Simulation summary

The point defect Sc<sub>Ti</sub> in TiSi<sub>3</sub>C<sub>4</sub> in P-4m2, No. 115 (1 of 4 replaced) was studied in PBEsol (remark: doubtful), where its total spin moment per cell equals 0.096 μB and its largest on-site spin moment equals 0.012 μB.